First-principles data

3C-SiC, pair made of a B-on-C substitution and a B-on-Si substitution, 3C polytype, charge +1, spin 1/2, about Cs symmetry, nucleus: Si with 3 C at 1.85 to 1.88 Å and 1 B at 1.99 Å, 1.99 Å from the atom with the most spin, mean of 2 alike; DD-PBE0 on HSE06 geometries (remark: probably depends on the cell's size; the isotropic part lacks core polarization); isotropic ²⁹Si hyperfine coupling a 7.70 MHz; axial ²⁹Si hyperfine coupling b (A∥ = a + 2b) -11.2 MHz
diamond cubic Si (Fd3̄m, #227), substitutional S dopant, charge +1, spin 1/2, about Td symmetry, nucleus: Si with 4 Si at 2.35 to 2.37 Å, 3.77 Å from the atom with the most spin, mean of 12 alike; PBEsol on HSE06 geometries (remark: the isotropic part lacks core polarization); isotropic ²⁹Si hyperfine coupling a -9.19 MHz; axial ²⁹Si hyperfine coupling b (A∥ = a + 2b) -0.54 MHz